Formula & Symmetry & System & Functional & Remark & Result \\
\hline
SrNi4O8 & #166 & Ir_Ni defect (site 1 of 2), on 1 of 8 sublattice sites & DFT (PBEsol) & doubtful & spin polarization near E_F 36.17 %; net spin magnetic moment per cell 2.901 Bohr magnetons \\
NbPt2Pd6 & #12 & (001) slab, 5.9 Å thick film & HSE06 hybrid DFT & - & calculated band-gap energy 0.0 eV \\